Calculations on the reaction Ta(NtBu)(NMe2)3 → TaC10H27N4* (in which the surface's N-Si bond parts; Ta(NtBu)(NMe2)3 = (tert-butylimido)tris(dimethylamido)tantalum) on amorphous Si3N4 with 4.3 NH2 and 4.3 NH per nm² (1.16 nm² cell) with rev-vdW-DF2//r²SCAN+rVV10 (remark: not checked against measurements; its edge-sharing tetrahedra may be unusually reactive; one patch of a glass that a learned potential made; other bonds change too; the slab has a lower form) yield a final-state energy with products adsorbed, relative to reactants at infinite separation of -1.40 eV.
With DLPNO-CCSD(T)/CBS//B3LYP-D4 plus ωB97M-V/SMD solvation, we obtain for the Si–Si bond-breaking reaction of OH⁻ with SiH₃-SiH₃, a cluster model for silicon, in water (3 further explicit waters, etchant at 1 mol/L, associative path) (remark: this method missed its lab check; the change with temperature is unreliable) a per-bond log10 TST rate (rate in s⁻¹) for 1 M etchant at T = 80 °C of 3.1.
Calculations on a fluorine–vacancy defect pair (Fᵢ–V_Si) in 4H-SiC in P6₃mc, #186 (4H polytype, charge -1, spin 1, on the hexagonal site of Si, about Cs symmetry, nucleus: F with 1 C at 1.43 Å, part of the defect, 2.41 Å from the atom with the most spin) with DD-PBE0 on HSE06 geometries yield an isotropic ¹⁹F hyperfine coupling constant of -72.2 MHz, an anisotropic hf coupling A_aniso of ¹⁹F (A∥ = A_iso + 2A_aniso) of -33.0 MHz and an atomic spin population (Voronoi partitioning) of 0.083 electrons.
With ωB97X-D3(BJ), we obtain for gaseous InH⁻ (doublet, anion of: indium monohydride) a R_In–H of 1.877 Å.